OH-terminated amorphous HfO2 (6.7 OH nm⁻²), H2 adsorbed on a full inhibitor layer of 3-hexyne (bound by hexyne + H* → C6H11*; 2.5 per nm²), 1.19 nm² supercell by r²SCAN+rVV10 (remark: one patch of a glass that a learned potential made) → nearest-neighbour distance from the molecule's H to surface Hf 2.77 angstrom, net charge of the adsorbed molecule by Bader charge analysis 0.00 e